First-principles data

1T-tantalum disulfide in P-3m1, two-dimensional (2D) nanosheet, 3L by PBE+D3(BJ) -> density of states N(E) averaged over approximately E_F ± 0.2 eV 0.485 states/eV per atom
Ti2GeO6 in C222 by MACE-MPA-0 (machine-learned potential) -> atomic volume 19.2 A^3/atom
RuIn3 (001) in P42/mnm, 10.9 Å thick by DFT-PBEsol -> vacuum work function 4.28 eV
Hf2ZrTiSi4 in Pm, yttrium substituting for hafnium (YHf) (site 2 of 2), 25% Y-doped, at a (001) biaxial strain of +4.5% (ordered structure's axes) by SCAN -> density of states N(E) averaged over approximately E_F ± 0.4 eV 0.346 states/eV per atom
diamond cubic silicon, neutral fluorine in an interstitial position (F_i), 32-atom cell, chemical potentials of the pure elements by DFT-PBE (remark: doubtful: it includes the strain energy of another functional's geometry) -> formation energy E_f -1.28 eV
Ge5Si3 in R3m, P substituting for Si (site 1 of 3), 1 in 12 by DFT-PBEsol -> unit cell dimension a 3.954 Å, c 38.59 Å, average of the 4 shortest interatomic distances from the doping site 2.426 Å, ΔV/V (per-atom volumes) -0.121 %
L10 MnGa in P4/mmm, (110) surface, 5.7 Å film by MACE-MPA-0 (machine-learned potential) -> surface formation energy 1.28 J/m^2
chalcopyrite CuGaSe2 in I-42d, (110) surface, 5.9 Å film by PBE+D3(BJ) -> ionization potential 5.22 eV
SnGe3 in P3m1, neutral vacant germanium site (VGe) (site 5 of 6), calculated in a cell of 32 atoms by DFT-r2SCAN (remark: doubtful: a label or description may not fit the structure that was computed) -> density of states N(E) averaged over approximately E_F ± 0.4 eV 0.216 states/eV per atom
hafnium titanate (HfTiO4) in P-421m, (100)-oriented surface, 7.1 Å thick by DFT-PBE -> mean nearest-neighbour (NN) spacing 1.916 Å, film thickness t from the outermost nuclear positions 6.771 Å, shortest interatomic distance 1.812 Å
HfTiSn2S8 in P3m1 by PBE+D3(BJ) -> unit cell dimension a 3.582 Å, c 22.92 Å
SnGe (10-10) in P63/mmc, 17.8 Å thick by PW91 -> calculated VBM–CBM gap 0.00 eV
SnSiGeO6 in P1 by rigid-ion Morse (force field) -> aggregate shear-wave velocity V_S 1.904 km/s, θ_D^el 245.4 K
ε-titanium monoxide (10-10), 11.4 Å thick by DFT (LDA) -> density of states N(E) averaged over approximately E_F ± 0.2 eV 0.581 states/eV per atom
cadmium tin phosphide (CdSnP2) in P3m1 by PET-OMat-S (machine-learned potential) -> atomic volume 26.6 A^3/atom
In2GaAlO6 in R3, silicon substituting for aluminum (SiAl), substituted fraction x = 1/4 by DFT-PBE -> energy of substitution 2.09 eV
MgZnO2 in R3m by DFT-PBE -> unit cell dimension a 3.268 Å, c 15.89 Å, mass density 4.125 g cm⁻³, mean nearest-neighbour (NN) spacing 1.990 Å, shortest interatomic distance 1.984 Å
Pb3Si2C3, neutral vacant carbon site (VC) (site 1 of 3) in a sheet, 32-atom cell, chemical potentials of the pure elements by PET-MAD-S 1.6 (machine-learned potential) -> formation energy E_f -2.39 eV
HfZrN2 in C2/m by DFT-PBEsol -> ΔE_f -1.98 eV atom⁻¹
Ge2BiSb3Te8 in Pm, two-dimensional (2D) nanosheet, 1-layer slab by rev-vdW-DF2 -> electron effective mass 0.09 m_e
fcc hafnium, neutral interstitial hafnium (Hf_i), 27-atom cell, chemical potentials of the pure elements by DFT-PBE -> formation energy E_f 4.51 eV
HfTiSi4 in Amm2 by MACE-MPA-0 (machine-learned potential) (remark: without LO-TO splitting) -> highest Γ-point phonon frequency 408 1/cm
H2MnO2 in C2/m, neutral interstitial hydrogen (H_i), calculated in a cell of 30 atoms by rev-vdW-DF2 -> largest atomic shift in the host crystal 0.771 Å
Mg2Zn2SiGeS8 in C2/m, aluminum substituting for zinc (AlZn), substituted fraction x = 1/4 by DFT-r2SCAN -> calculated highest occupied to lowest unoccupied eigenvalue gap 0.000 eV